When the BaAu$_{2}$SiSe$_{4}$ (001) surface (space group #23) (slab thickness = 8.2 Å) is calculated with HSE06 hybrid DFT, the theoretical band gap is 2.6 eV. We ran HSE06 hybrid DFT on the vanadium zinc aluminum carbide V$_{4}$ZnAlC$_{2}$ (space group #38) and found that its theoretical band gap is 0.0 eV. We ran DFT (PBEsol) on the (001) surface plane of niobium nickel silicide NbNiSi (space group #62) (slab thickness = 14.0 Å) and found that its theoretical band gap is 0.0 eV. We ran DFT (PBEsol) on the (100) surface plane of iron cobalt silicide Fe$_{2}$Co$_{5}$Si (space group #55) (slab thickness = 4.8 Å) and found that its theoretical band gap is 0.0 eV. When Lu2S2Te (space group Immm) is calculated with HISS, the theoretical band gap is 2.9 eV. When the (100) surface plane of cesium lithium cadmium telluride CsLiCdTe$_{2}$ (space group #119) (slab thickness = 9.2 Å) is calculated with HSE06 hybrid DFT, the theoretical band gap is 2.6 eV. When the cesium platinum oxide Cs$_{4}$PtO$_{4}$ (space group #12) is calculated with DFT (PBEsol), the theoretical band gap is 0.0 eV. We ran r2SCAN meta-GGA on the (001) surface plane of hafnium cobalt silicide HfCoSi$_{2}$ (space group #63) (slab thickness = 13.6 Å) and found that its theoretical band gap is 0.0 eV. We ran HISS on the Nb-W compound Nb$_{4}$W$_{5}$ (space group #139) and found that its theoretical band gap is 0.0 eV. When the (001) surface plane of zirconium titanium nitride Zr$_{2}$TiN$_{2}$ (space group #12) (slab thickness = 11.3 Å) is calculated with r2SCAN meta-GGA, the theoretical band gap is 0.0 eV. When the (101) surface plane of Zr-Pd-Zn compound ZrPd$_{2}$Zn$_{2}$ (space group #127) (slab thickness = 10.6 Å) is calculated with HSE06 hybrid DFT, the theoretical band gap is 0.0 eV. We ran r2SCAN meta-GGA on an ultrathin sheet of gold thallium bromide AuTlBr$_{4}$ (space group #12) (2 ML) and found that its theoretical band gap is 1.1 eV. When the (010) surface plane of distrontium silicate (Sr$_{2}$SiO$_{4}$) (space group #70) (slab thickness = 5.1 Å) is calculated with HISS, the theoretical band gap is 4.8 eV. We ran BEEF-vdW on a (100) surface slab of Sr-Au-Bi compound SrAuBi$_{2}$ (thickness t ≈ 7 Å (ordered-cell indices), Eu substitution at the outermost Sr sites) and found that its theoretical band gap is 0.0 eV. When CaRu$_{2}$S$_{5}$O (space group #8) is calculated with DFT (PBEsol), the theoretical band gap is 0.0 eV. We ran r2SCAN meta-GGA on the (11$\bar{2}$0) surface plane of magnesium cadmium zinc selenide MgCd$_{2}$Zn$_{2}$Se$_{5}$ (space group #160) (slab thickness = 6.2 Å) and found that its theoretical band gap is 2.2 eV. When the (110) surface plane of Sc-Ag-Zn compound Sc$_{4}$AgZn (space group #123) (slab thickness = 4.6 Å) is calculated with HSEsol, the theoretical band gap is 0.0 eV. When the (110) surface of ScHfRhZn (space group P4mm) (4.6 Å film) is calculated with HSE06 hybrid DFT, the theoretical band gap is 0.0 eV. We ran MS2 on NaMoO$_{3}$F (space group #11) and found that its theoretical band gap is 3.5 eV. We ran HISS on Cu2ZrS3 (space group P21/m) and found that its theoretical band gap is 1.8 eV. When the (100) surface plane of potassium cadmium fluoride KCd$_{2}$F$_{5}$ (space group #71) (slab thickness = 8.7 Å) is calculated with r2SCAN meta-GGA, the theoretical band gap is 3.9 eV. We ran DFT (PBEsol) on the Pt-Au compound PtAu$_{4}$ (space group #87) and found that its theoretical band gap is 0.0 eV. We ran DFT-LDA on the (110) surface plane of Sc-Ag-In compound Sc$_{3}$AgIn$_{2}$ (space group #123) (slab thickness = 4.7 Å) and found that its theoretical band gap is 0.0 eV. When the Na$_{2}$TlPS$_{4}$ (100) surface (space group #121) (slab thickness = 10.6 Å) is calculated with r2SCAN meta-GGA, the theoretical band gap is 2.8 eV.